With DFT (LDA), we obtain for the (11-20) surface of wurtzite CdS (P63mc) (10.3 Å film) a surface energy of 0.50 J/m2.